Computed values

Task: estimate the r²SCAN result for GdWB4 (Pbam, no. 55).
Answer: mean Bader basin volume (Gd) 14.5 Å³, mean Bader basin volume (W) 13.8 Å³ and mean Bader basin volume (B) 9.0 Å³

Q: What does r²SCAN give for Al6(BO3)5F3 (P6_3/m, no. 176)?
A: The mean Bader basin volume (Al) is 3.2 Å³, the mean Bader basin volume (B) is 1.5 Å³, the mean Bader basin volume (O) is 13.2 Å³ and the mean Bader basin volume (F) is 11.7 Å³.